According to PBEsol, the band of the O-H stretch of weakly hydrogen-bonded OH bonded to Si (the higher in wavenumber of 2 such; 3 modes per cell) at the reacting site before the step Al-O-H* + HfCl4 → Al-O-HfCl3* + HCl (earlier: AlMe3 monomer binds at O-H and loses Me as CH4, then H2O replaces the grafted group's Me with OH, releasing CH4 (twice)) on OH-terminated α-cristobalite SiO₂(101) with 4.9 single Si-OH groups per nm² (simulation cell of 1.6 nm²) (remark: such values missed their lab check in r2SCAN+rVV10) has an intensity-weighted band centre (harmonic) of 3608 cm⁻¹.